HSE06 ΔSCF on r²SCAN geometries predicts that the (Bi_Si + Siᵢ) complex in diamond cubic silicon (charge +1, atom: Bi with 4 Si at 2.62 to 2.66 Å, part of the defect) (remark: such values missed their lab check, which had only other elements; one k-point can split like atoms by about 0.3 eV; the frozen core may make Bi's shifts too large) has a Bi 4f core-level binding energy shift relative to substitutional Bi on the Si site in charge state +1 of -0.28 eV.